Simulation summary

thermal ALD of NiAl on Al/Ni-terminated NiAl(110) from NiCp(NO), then AlH(CH3)2 (doses: 10 Pa for 2 s then 100 Pa for 10 s, with 5 s purges) was studied in a mean-field microkinetic model on r²SCAN+rVV10//rev-vdW-DF2 (worse than guessing on published processes) (remark: this model missed its lab check; the model has no sink for the precursor's carbon, so any that stays limits growth; saturation is unsure, as dense layers rebuild the surface; no growth of NiAl, with solid AlN favoured; that may be false, as this functional puts deposition too far uphill; the co-reactant alone keeps depositing its own metal; not yet steady), where its net Al growth per cycle (300 °C) equals 0.30 atoms/nm² and its net Ni growth per cycle (300 °C) equals 0.00 atoms/nm².